Simulation summary

Task: estimate the LDA on r²SCAN+rVV10 geometries result for a free-standing (111) film of 2 cation layers cut from polar orthorhombic (Pca21) ZrO2 (polar axis c, with 4 H2O taken up on each face per 46 Å² cell) (remark: not checked against measurements; includes the effect of the field from its faces' net charge).
Answer: excess energy per surface area (mean of both faces, relative to the crystal and free H2O at 0 K) -0.669 J/m² and energy relative to the bulk monoclinic (P21/c) phase and free H2O at 0 K -437.7 meV per cation

Task: estimate the r²SCAN-D4//ωB97X-D3(BJ) result for gas-phase CO⁺ formation via e⁻ + Pt(CO)3(NH3) → Pt(CO)2(NH3) + CO⁺ + 2e⁻ (remark: not checked against measurements).
Answer: thermochemical threshold energy at 0 K 14.78 eV

Q: What does HSE06 + transition-state theory with a kT/h prefactor give for a dangling bond of Si3≡Si• type near the Si(001)/Al2O3 interface (0.9 Å into the Si from interface 1, the upper (001) face of Si against Al2O3, total charge 0, reaction: Si• + H2O → Si-OH + H) (remark: one path at one site in one model; the bonds that change differ from those named; the released atom ends up bonded, not free; not checked against measurements)?
A: The log10 of the zero-point-corrected reverse rate per second (at 125 °C) is -8.6 and the log10 of the zero-point-corrected reverse rate per second (at 400 °C) is 0.4.

Q: What does one-shot HSE06 on r²SCAN+rVV10 orbitals and geometries give for a free-standing Hf0.5Zr0.5O2 slab (parent phase: polar orthorhombic Pca21, orientation: (110), cation layers: 8) (P_s along c, interleaved Hf and Zr atomic layers, double-sided H2O adsorption, 5 per side per 37 Å² cell) (remark: not checked against measurements; some molecules are loosely bound and turn easily; sensitive to the arrangement of H)?
A: The change in ionisation energy from the bare film (from the bulk band edge, mean of both faces) is -0.41 eV.

Task: estimate the r²SCAN+rVV10 on rescaled rev-vdW-DF2 geometries result for Zn in place of one Ru atom in the top plane of the Ru(10-10) surface (remark: the same calculation in rev-vdW-DF2 missed its lab check on pure metals).
Answer: substitution energy (Zn taken from solid Zn, Ru returned to solid Ru) -1.05 eV and segregation energy (from the like site 4.6 Å deep, negative if this site is favored) -1.48 eV

Q: What does rev-vdW-DF2 give for an interstitial N atom in the subsurface layers of the Al/Sc-terminated Al3Sc(111) slab (weakest-bound N at 4.6 atoms/nm² (4/cell), most stable subsurface site at depth ≤ 2.15 Å, others still adsorbed)?
A: The height of N above the clean surface's top atoms is -1.55 Å, the distance from N to the nearest Al is 1.92 Å, the distance from N to the nearest Sc is 2.14 Å, the distance from N to the nearest other N of the layer is 2.93 Å and the Bader charge of N is -2.30 e.

Task: estimate the r²SCAN + spin-orbit coupling + Boltzmann transport with a constant relaxation time result for Zr7As4 (space group C2/m) (crystal structure from r²SCAN, cell edges b, c, a in order of increasing length) (remark: the same calculation in r2SCAN missed its lab check on Hall coefficients for a constant mean free path; a component's sign depends on the scattering that is assumed; so anisotropic that a polycrystal's value can lie far from the mean).
Answer: ordinary weak-field Hall coefficient at 295 K (negative if electron-like) (averaged over directions) 4.80 ×10⁻¹⁰ m³/C

Task: estimate the scalar-relativistic Hartree-Fock result for an isolated pair of neutral N and Sb atoms (lowest electronic state found, head-on collision, by centre-of-mass energy) (remark: not checked against measurements).
Answer: distance of closest approach (at 1 eV) 1.673 Å, distance of closest approach (at 3 eV) 1.562 Å, distance of closest approach (at 10 eV) 1.375 Å, distance of closest approach (at 30 eV) 1.175 Å, distance of closest approach (at 100 eV) 0.907 Å and distance of closest approach (at 300 eV) 0.669 Å

Task: estimate the ωB97M-V//r²SCAN+rVV10 result for hexafluorobutadiene adsorbed on amorphous SiO2 with 4.1 Si-CH3 per nm² (adsorbed as the whole molecule, 0.69 per square nanometre) (remark: not checked against measurements; one small patch, and a learned potential made the glass; at best metastable, as a reacted form is lower in r2SCAN+rVV10).
Answer: adsorption energy (negative if bound) -0.69 eV

Task: estimate the DFT (r2SCAN) result for an O atom (bonded to 2 In, 1 Ga and 1 Zn; 3.34 Å from the defect) at interstitial H (charge -1; as a hydroxyl; nearest metals In at 2.6 Å, Ga at 2.6 Å, Ga at 3.1 Å, In at 3.3 Å and Ga at 3.4 Å) in low-density a-InGaZnO4 model with ρ = 5.53 g·cm⁻³ (remark: not checked against measurements; a learned potential made the glass; metals trap two of the electrons, and in HSE06 such forms are almost never as stable as charge +1; without the cell's charged background, about 0.2 eV higher per unit of positive charge; with the core hole its sign may differ).
Answer: initial-state O 1s binding-energy shift (relative to its element's mean in the defect-free film) 1.03 eV and initial-state O 1s binding-energy shift (relative to the same atom without the defect) 0.08 eV

Q: What does DFT (r2SCAN) give for C at the Mo(110)/TiN(111) coincidence interface with N-terminated TiN (one solute per 0.98 nm² of interface, lattice-matched at 14:13 surface cells with a 0.8° twist, mismatch strain of 0.2% and -2.7% taken up by TiN) (remark: not checked against measurements; an idealized interface, with no sites tried inside the TiN)?
A: The segregation energy from an interstitial site in bulk Mo (negative if bound) (most stable site) is -1.72 eV.

Task: estimate the PBE0-D4//rev-vdW-DF2 result for the sublimation 1/2 Rh2(C11H19N2)4(s) → RhC22H38N4(g) (C11H19N2 has SMILES CC(C)(C)c1cc(C(C)(C)C)[n-]n1) (molecular crystal, space group C2/c, 2 formula units per primitive cell) (remark: the same calculation in rev-vdW-DF2 missed its lab check on differences between like compounds).
Answer: static sublimation energy (no vibrations) 308.8 kJ/mol and sublimation enthalpy at 298 K 303.2 kJ/mol

Q: What does B2GP-PLYP-D3(BJ)//ωB97X-D3(BJ) give for the gas-phase dissociative electron attachment e⁻ + SiMe3(NC4H8) → SiMe2(NC4H8)⁻ + CH3 (ligand: pyrrolidino) (remark: not checked against measurements)?
A: The thermochemical threshold energy at 0 K is 3.01 eV.

Task: estimate the r²SCAN+rVV10 result for an N atom (in H8NSi3; bonded to 3 Si, and to Al of the surface) of reacted trisilylamine (split into H8NSi3 (on Al and O) and H (on Al)) on pristine α-Al2O3(0001) (adsorbed at a surface density of 0.73 × 10¹⁴ per cm²) (remark: other products may be lower).
Answer: shortest bond length N-Si 1.77 Å, longest bond length N-Si 2.04 Å, bond length N-Al (to the surface) 1.91 Å and height above the adsorbate-free surface's top heavy atom 2.1 Å

Task: estimate the optB88-vdW//rev-vdW-DF2 result for the reaction AlH(CH3)Cl* → Al(CH3)Cl* + H* on Al-terminated RuAl(100) (remark: the same calculation in rev-vdW-DF2 missed its lab check).
Answer: activation barrier from the adsorbed reactant 0.99 eV and energy of the transition state relative to the gas-phase reactant -1.30 eV

Q: What does r²SCAN ΔSCF on r²SCAN+rVV10 geometries give for a surface Hf atom (bonded to 4 O and 4 F; 2.7 Å below the adsorbate-free surface's top heavy atom; one of 3 alike) beside intact adsorbed aniline on fluorinated (-111) facet of m-HfO2 (θ_F = 18.3 nm⁻²) (adsorbed at a surface density of 0.76 × 10¹⁴ per cm²) (remark: its lab check passed, but had no case like this; the surface is metastable, as it has a lower form; its calibration, in a metal, may not carry over; a bond of the surface opens; less sure for a transition metal in a compound)?
A: The core-level Hf 4f7/2 binding energy (from the vacuum level of the adsorbate-free surface, calibrated to one measured line) is 24.66 eV.

Q: What does rev-vdW-DF2 give for O substituting for one Pt atom in the first layer of the Pt(111) surface (off-site relaxation of O) (remark: this method missed its lab check on pure metals; metastable, as the impurity lies lower away from the site)?
A: The substitution energy (O taken from gaseous H2O minus H2, Pt returned to solid Pt) is 2.08 eV and the segregation energy (from the like site 4.6 Å deep, negative if this site is favored) is -1.38 eV.

Q: What does r²SCAN ΔSCF on r²SCAN+rVV10 geometries give for a C atom (in CO; bonded to O, and to 3 Cu of the surface) of the adsorbed product of the step Mo(CO)6 → Mo(CO)5* + CO* on clean (111) surface of copper (adsorbed at a surface density of 1.14 × 10¹⁴ per cm²) (remark: not checked against measurements; the product may have lower forms)?
A: The core-level C 1s binding-energy shift (relative to C bonded to O and Mo in gaseous hexacarbonylmolybdenum, after adding the adsorbate-free surface's work function) is -2.93 eV, the initial-state part of the C 1s shift (relative to C bonded to O and Mo in gaseous hexacarbonylmolybdenum, after adding the adsorbate-free surface's work function) is 0.23 eV and the final-state (screening) part of the C 1s shift (relative to C bonded to O and Mo in gaseous hexacarbonylmolybdenum, after adding the adsorbate-free surface's work function) is -3.16 eV.

Task: estimate the DFT (r2SCAN) result for interstitial Al in amorphous Ir45Ta55 (seeded in the largest open-volume sites and relaxed, site-averaged) (remark: a learned potential made the glass).
Answer: Bader charge of Al (at the easiest hop's saddle) 1.58 e, Bader volume of Al (at the easiest hop's saddle) 7.1 Å³, magnetic moment of Al (at the easiest hop's saddle) 0.0 μB and distance from Al to its nearest atom (at the easiest hop's saddle) 2.37 Å

Q: What does DFT (r2SCAN) give for an O atom (bonded to 2 Ga and 1 Zn; 2.86 Å from the defect) at interstitial H (charge -1; as H on metal; nearest metals Ga at 1.6 Å, Ga at 1.9 Å, Ga at 2.6 Å, Zn at 2.7 Å and Zn at 3.2 Å) in amorphous gallium zinc oxide with an atomic Ga:Zn ratio of 2:1 (remark: not checked against measurements; a learned potential made the glass; usually not the lowest form at this charge; without the cell's charged background, about 0.2 eV higher per unit of positive charge; with the core hole its sign may differ)?
A: The initial-state O 1s binding-energy shift (relative to its element's mean in the defect-free film) is 0.31 eV and the initial-state O 1s binding-energy shift (relative to the same atom without the defect) is 0.04 eV.

Task: estimate the optB86b-vdW on r²SCAN geometries result for silver diffusing by the vacancy mechanism in NiSi (space group Pnma) (replacing silicon, paired with a silicon vacancy, b the shortest and c the longest axis) (remark: the same calculation in r2SCAN missed its lab check; an upper bound).
Answer: activation energy of diffusion at a fixed vacancy concentration 1.41 eV

Task: estimate the HISS result for the vacancy (v(Si)) in diamond cubic Si (space group Fd-3m) (spin magnetic moments of 0 and 1 μB in charge states 0 and -1, respectively) (remark: the spin is unsure; a lower electronic state was found; such barriers missed their lab check, and real ones can be far lower).
Answer: Marcus capture barrier (electron capture at charge 0) 0.07 eV and Marcus capture barrier (hole capture at charge -1) 0.52 eV

Task: estimate the RPBE on r²SCAN+rVV10 geometries result for one Ir atom on free-standing monolayer 1H-MoS2 with one Mo vacancy (remark: the same calculation in r2SCAN+rVV10 missed its lab check).
Answer: binding energy (at its deepest site, against the free atom, positive if bound) 9.24 eV and energy relative to an adatom on the pristine sheet (at its deepest site) -6.80 eV

Q: What does hybrid DFT (HSE06) give for yttrium substituting for silicon (Y(Si)) in beta-Si3N4 (charge -2, spin 1/2, about Cs symmetry, nucleus: Si with 4 N at 1.72 to 1.73 Å, 7.39 Å from the atom with the most spin) (remark: this charge is never the stable one)?
A: The net spin on the atom (in its Voronoi cell) is 0.003 electrons, the net s spin on the atom (in its PAW sphere) is 0.001 electrons and the net p spin on the atom (in its PAW sphere) is 0.001 electrons.

Task: estimate the DFT (r2SCAN) result for polar orthorhombic (Pca21) ZrO2 with Si on 6.25% of the cation sites (stress-free, one quasi-random Zr30Si2O64 cell, uniform polarization reversal with oxygen crossing the cation planes, through Pbcm) (remark: the same calculation in r2SCAN+rVV10 missed its lab check; real films switch at far lower fields).
Answer: intrinsic coercive field from the path's steepest slope (forward) 19.4 MV/cm and intrinsic coercive field from the path's steepest slope (backward) 19.4 MV/cm

Q: What does PBE0-D3(BJ)//ωB97X-D3(BJ) give for the reactant complex of the gas-phase reaction MoCl5 + Si(OCH3)(OSiH3)3 → Mo(CH3O)Cl4 + SiCl(OSiH3)3 (doublet; second reactant: a molecular model of a methoxy group; surface modeled: silica) (remark: not checked against measurements)?
A: The enthalpy at 298 K relative to the separated reactants is -61.6 kJ/mol.

Q: What does rev-vdW-DF2 give for N(CH3)2 adsorbed on Si-terminated C54-TiSi2(111) precovered with 8.8 Si per nm² (1.82 nm² cell) (remark: the surface itself rearranges; the search may have missed a lower arrangement of the layer)?
A: The shortest bond from adsorbate N to surface Si is 1.92 Å, the C-H bond length within the adsorbate is 1.10 Å and the C-N bond length within the adsorbate is 1.48 Å.

Task: estimate the PBE0-D3(BJ)//ωB97X-D3(BJ) result for the gas-phase dissociative electron attachment e⁻ + RhCp(PH3) → Rh(PH3) + Cp⁻ (remark: not checked against measurements; a ground state's spin is unsure).
Answer: thermochemical threshold energy at 0 K 1.15 eV

Q: What does DFT (r2SCAN) give for the carbon self-interstitial (C(i)) in 4H-SiC (4H polytype, charge 0, Cs symmetry, local vibrational mode: the 2nd highest of 4, an asymmetric Si-C-Si stretch) (remark: the ground state's spin is unsure)?
A: The isotope shift of the harmonic wavenumber (¹³C in place of ¹²C at the defect's C) is -30.9 cm-1.

Q: What does optB88-vdW//rev-vdW-DF2 give for CH2 adsorbed on Si-terminated CoSi2(111) precovered with 5.4 Cl per nm² (1.12 nm² cell) (remark: the same calculation in rev-vdW-DF2 missed its lab check on clean surfaces; the surface itself rearranges; the layer rearranges into a lower form than its reference)?
A: The formation energy (against CH4(g) and H2(g)) is 0.63 eV and the change in adsorption energy from the clean surface (positive if weaker) is -0.18 eV.

Task: estimate the RPBE//rev-vdW-DF2 result for an adlayer of CoCp on Al/Co-terminated CoAl(110) (lateral cell area: 1.6 nm²) (remark: not checked against measurements; the program warned about an electronic state).
Answer: mean formation energy per adsorbate (1.3 per nm², against Co(s), CH4(g) and H2(g)) 6.04 eV and mean formation energy per adsorbate (4.4 per nm², against Co(s), CH4(g) and H2(g)) 7.26 eV

Task: estimate the LAK on r²SCAN geometries result for a Zn atom (bonded to 4 O; 3.65 Å from the defect) at an O vacancy holding one H (charge +1; as H on metal; the missing O was bonded to 2 Ga and 1 Zn; nearest metals Ga at 1.8 Å, Zn at 1.9 Å, Zn at 2.5 Å, Ga at 3.2 Å and Zn at 3.6 Å) in amorphous gallium zinc oxide with an atomic Ga:Zn ratio of 1:2 (remark: such values missed their lab check; a learned potential made the glass; includes a lasting rearrangement of the glass).
Answer: quadrupole coupling C_Q of ⁶⁷Zn 29.3 MHz